First-principles data

r2SCAN meta-GGA predicts that a neutral manganese vacancy in CuMnSeTe (#8) (32-atom simulation cell) has a mean density of states in a window of roughly ±0.4 eV centred on E_F of 0.600 states/eV per atom, a spin polarization around the Fermi energy of 7.02 %, a net spin magnetic moment per cell of 4.224 Bohr magnetons and a largest atomic spin magnetic moment of 4.332 Bohr magnetons.
DFT-LDA predicts that a substitutional gallium impurity at the scandium site in AlB2-type ScB2 (#191) (5.56% Ga substitution) has a mean density of states in a window of roughly ±0.4 eV centred on E_F of 0.288 states/eV per atom.
r2SCAN meta-GGA predicts that neutral antisite bismuth on the germanium sublattice (site 1 of 2) in Ge2BiSbSe5 (#8) (36-atom simulation cell) has a mean outward NN displacement Δr around the defect of 0.073 Å and a largest atomic shift in the host crystal of 0.156 Å.
r2SCAN meta-GGA gives CoIr7Ge8 (#146) an atomic volume of 14.3 Å³/atom.
r2SCAN meta-GGA predicts that a neutral zinc vacancy in LaZnGa3 (#2) (30 atoms per supercell, pure elements as reference) has a formation energy E_f of 0.44 eV.
HSE06 hybrid DFT predicts that a neutral sulfur vacancy (site 2 of 5) in Cd8S5Te3 (#8) (32 atoms per supercell, pure elements as reference) has a formation energy E_f of 2.99 eV.
DFT (PBEsol) gives the (11-20) surface of RbMgSbBr6 (P312) (14.1 Å film) a VBM depth below vacuum of 6.67 eV.
r2SCAN meta-GGA gives a substitutional titanium impurity at the vanadium site in SrAgVO4 (#11) (site fraction 1/4) (remark: doubtful: it relaxed to a cell whose proportions differ from the given one's by over 8%) a calculated widest band gap in the vicinity of the Fermi level of 2.553 eV and a calculated energy gap between occupied and unoccupied states of 0.237 eV.
DFT (PBEsol) predicts that a substitutional silicon impurity at the phosphorus site in In2PSb (#156) (site fraction 1/9) has an energy of substitution of 0.83 eV.
r2SCAN meta-GGA predicts that neutral hydrogen at an interstitial site in Pt8Cu (#139) (27-atom simulation cell) has a largest atomic shift in the host crystal of 0.081 Å.
BLYP predicts that a neutral Ti vacancy (site 2 of 4) in Ti3NbC2N2 (Pm) (32-atom cell) has a mean density of states in a window of roughly ±0.4 eV centred on E_F of 0.309 states/eV per atom.
r2SCAN+SOC predicts that ZrAgAl (#63) has a ΔH_f of -0.32 eV/atom.